Computed values

With r2SCAN, we obtain for the (100) surface of Ni2FeO4 (Fd-3m) (ending in half a plane of Fe over Ni2O4) an isotropic part of the surface stress tensor (positive for tension) of 0.5 N/m.
With r2SCAN+rVV10, we obtain for the (0001) surface of WSeS (P-6m2) (ending in S over W, from the bulk band edges) an E$_{vac}$ − E$_{VBM}$ of 5.20 eV.
With r2SCAN, we obtain for the (001) surface of Hf2S3 (Cc) (ending in Hf over 3 S) a vacuum work function of 2.72 eV.
Calculations on a Be$_{2}$SeS(102) slab (I$\bar{4}$2d, no. 122) (outermost layer Be$_{2}$SeS, subsurface Be$_{2}$SeS) with r2SCAN yield an offset of the empty surface band minimum below the bulk CBM of 0.31 eV and an isotropic part of the surface stress tensor (positive for tension) of 0.4 N/m.